crystal; symmetry; system; theory; remark; result
Ge; Fd-3m; Ti on Ge's site at the 30° Shockley partial, Burgers vector 1/6⟨112⟩, line along ⟨110⟩, glide plane (111), core structure: glide set, with its core atoms paired along the line, one defect per 16.1 Å of line; r²SCAN; this method missed its lab check in Si; "defect–dislocation interaction energy, attraction counted as positive, Fermi energy 0.09 eV above the valence band edge 0.84 eV; defect–dislocation interaction energy, attraction counted as positive, Fermi energy 0.23 eV above the valence band edge 0.84 eV"
hexagonal SiC; P6₃mc; interstitial boron at the basal 90° Shockley partial with an carbon core, 4H polytype, Burgers vector 1/3⟨1-100⟩, line along ⟨11-20⟩, glide plane (0001), core structure: glide set, with the single-period reconstruction, one defect per 12.3 Å of line; r²SCAN; "this method missed its lab check in Si; the clean core has a lower form, which was corrected for"; "binding energy to the dislocation (positive = attractive) for a mid-gap Fermi level, charge state -1 at the core and +1 in the bulk 5.29 eV; E_b to the dislocation (q = +1, E_b > 0 attractive) 4.84 eV; E_b to the dislocation (q = 0, E_b > 0 attractive) 6.21 eV; E_b to the dislocation (q = -1, E_b > 0 attractive) 7.00 eV"
cubic Si; Fd-3m; B dopant replacing Si at the Frank partial bounding an intrinsic stacking fault, Burgers vector 1/3⟨111⟩, line along ⟨110⟩, fault plane (111), core structure: 5/7 ring, with every atom fourfold, one defect per 15.4 Å of line; r²SCAN; this method missed its lab check; "defect–dislocation interaction energy, attraction counted as positive, Fermi energy 0.15 eV above the valence band edge 0.74 eV; defect–dislocation interaction energy, attraction counted as positive, Fermi energy 0.54 eV above the valence band edge 0.74 eV"
GaAs; F-43m; P on As's site at the As core of the 30° Shockley partial, Burgers vector 1/6⟨112⟩, line along ⟨110⟩, glide plane (111), core structure: glide set, with its core atoms paired along the line, one defect per 16.0 Å of line; r²SCAN; this method missed its lab check in Si; E_b to the dislocation (q = 0, E_b > 0 attractive) 0.11 eV